The (11-20) surface plane of magnesium scandium nitride MgSc2N (P63/mmc) (4.8 Å slab) was studied in GAM (remark: doubtful: it includes the strain energy of another functional's geometry), where its specific surface energy equals 1.5 J m⁻².
Within DFT-r2SCAN, an Y4AsTe3(100) slab (I4/mmm) (9.0 Å slab) is found to have a specific surface energy of 0.5 J m⁻².
The (010) surface of Co3PdNi6 (P21/m) (3.5 Å film) was studied in EAM (force field), where its specific surface energy equals 1.9 J m⁻².
Within DFT-r2SCAN, the (001) surface plane of nickel silver sulfide Ni4AgS8 (F-43m) (9.6 Å slab) is found to have a specific surface energy of 0.3 J m⁻².